First-principles data

When trigonal ordered HgS0.5Se0.5 (space group #156) (biaxially strained by +2.4% in the (0001) plane) is calculated with MACE-MPA-0 (machine-learned potential), the lowest zone-center optical phonon frequency (negative if imaginary) is 24.77 cm⁻¹.
We ran DFT-r2SCAN on NiAs-type PtBi (space group P63/mmc) and found that its lowest zone-center optical phonon frequency (negative if imaginary) is 67.59 cm⁻¹.
When rhombohedral Zr2FeCu3 (space group #166) is calculated with PET-OMat-S (machine-learned potential), the lowest zone-center optical phonon frequency (negative if imaginary) is 88.00 cm⁻¹.
When tetragonal VTaC2 (space group #123) is calculated with DFT-PBEsol, the lowest zone-center optical phonon frequency (negative if imaginary) is 204.9 cm⁻¹.
We ran DFT (LDA) on tetragonal NbP (space group #109) and found that its lowest zone-center optical phonon frequency (negative if imaginary) is 187.8 cm⁻¹.
When ZrNbN2 (space group P4/mmm) (-2.4% biaxial strain in the (110) plane) is calculated with SevenNet-l3i5 (machine-learned potential), the lowest zone-center optical phonon frequency (negative if imaginary) is 104.4 cm⁻¹.
We ran DFT-PBEsol on anhydrite (CaSO4) (space group #63) ((010)-plane biaxial strain: -4.5%, cell clamped out of plane) and found that its lowest zone-center optical phonon frequency (negative if imaginary) is 23.00 cm⁻¹, its average electronic part of the relative permittivity is 2.865 and its polarization-averaged long-wavelength refractive index is 1.692. In the lab, unstrained CaSO4 (anhydrite, Cmcm) shows an electronic permittivity of 2.5 (polycrystal, at optical frequencies) and a refractive index of 1.575 (at 589 nm, single value).
We ran DFT-PBEsol on cristobalite-type BPO4 ((001)-plane biaxial strain: +2.25%, cell clamped out of plane) and found that its lowest zone-center optical phonon frequency (negative if imaginary) is 208.6 cm⁻¹.
When cubic Cs2TlLaCl6 (space group #225) is calculated with RPBE, the lowest zone-center optical phonon frequency (negative if imaginary) is -52.11 cm⁻¹.
When tetragonal Cu2CN2 (space group #139) (biaxially strained by -0.75% in the (100) plane) is calculated with vdW-DF-cx, the lowest zone-center optical phonon frequency (negative if imaginary) is 51.06 cm⁻¹.
When tetragonal CuSnO2 (space group #99) is calculated with DFT (LDA) (remark: doubtful: it relaxed to a cell whose proportions differ from the given one's by over 8%), the lowest zone-center optical phonon frequency (negative if imaginary) is 160.5 cm⁻¹.
We ran rev-vdW-DF2 on rhombohedral GaBAsP (space group #160) (-0.75% uniaxial strain parallel to [1-100]) and found that its lowest zone-center optical phonon frequency (negative if imaginary) is 97.68 cm⁻¹.
We ran DFT-PBEsol on rhombohedral ordered Sc0.5Ga0.5N (space group #166) (using the ScAlN2 cell parameters) and found that its lowest zone-center optical phonon frequency (negative if imaginary) is 157.4 cm⁻¹ and its average electronic part of the relative permittivity is 8.753.
We ran PET-MAD-S 1.6 (machine-learned potential) on monoclinic W4C3Si5 (space group #8) and found that its lowest zone-center optical phonon frequency (negative if imaginary) is -196.4 cm⁻¹.
We ran rev-vdW-DF2 on BN (space group Fmm2) (at 1 GPa) and found that its lowest zone-center optical phonon frequency (negative if imaginary) is 739.1 cm⁻¹.
When rhombohedral CdZnSeTe (space group #160) is calculated with MACE-MPA-0 (machine-learned potential), the lowest zone-center optical phonon frequency (negative if imaginary) is 40.11 cm⁻¹.